Calculated properties

[DFT-r2SCAN] ordered Hf0.5Zr0.5Tc in Fm-3m, #225: K_0 = 190 GPa